Computed values

ordered RuGe₀.₅Si₀.₅ (space group Pmn2₁, orthorhombic)
functional: MACE-MPA-0 (machine-learned potential)
remark: without LO-TO splitting
highest zone-center phonon: 357 cm⁻¹